Calculations on C on S's site next to Re on Mo's site in 2H-MoS2 [P63/mmc] (2H polytype, at the measured lattice, charge +1) with r2SCAN (remark: such values missed their lab check, which had only other elements) yield an initial-state S 2p core-level binding energy shift relative to the pristine crystal for an atom 2.3 Å from the defect center of 0.69 eV, a Mo 3d binding-energy shift from the defect-free crystal in the initial-state approximation (average of 2 atoms 2.4 Å from the defect center) of 0.29 eV, a S 2p binding-energy shift from the defect-free crystal in the initial-state approximation (average of 2 atoms 2.6 Å from the defect center) of 0.60 eV, a S 2p binding-energy shift from the defect-free crystal in the initial-state approximation (average of 2 atoms 3.1 Å from the defect center) of 0.59 eV, a Mo 3d binding-energy shift from the defect-free crystal in the initial-state approximation (average of 2 atoms 3.3 Å from the defect center) of 0.40 eV and an initial-state S 2p core-level binding energy shift relative to the pristine crystal for an atom 3.5 Å from the defect center of 0.34 eV.
With r2SCAN, we obtain for the Ta_W–V_S complex in 2H-WS2 (2H polytype, experimental lattice constants, charge state -1) (remark: such values missed their lab check, which had only other elements) a S 2p binding-energy shift from the defect-free crystal in the initial-state approximation (average of 2 atoms 3.9 Å from the defect center) of -0.40 eV and a W 4f binding-energy shift from the defect-free crystal in the initial-state approximation (average of 2 atoms 4.1 Å from the defect center) of -0.50 eV.